Computed values

According to RPBE, a single titanium adatom at a close-packed step of Ni(100) has a distance to the nearest Ni atom (at the step's foot) of 2.34 Å, a Bader charge (at the step's foot) of 1.14 e and a magnitude of its Hirshfeld spin moment (at the step's foot) of 0.48 μB.